Computed values

formula & symmetry & theory & result \\
\hline
Hg3S2 & Fdd2 & r2SCAN+rVV10 & electron effective mass along b 0.37 m_0; effective mass of electrons along the crystallographic c axis 0.82 m_0; a-axis electron effective mass 1.7 m_0 \\
Zn3Al4Cr2O12 & C2/m & r2SCAN+U & electron effective mass at 5° from the normal to the ab plane 1.3 m_0; electron effective mass me* at 5° from a 2.1 m_0; electron effective mass along b 2.8 m_0 \\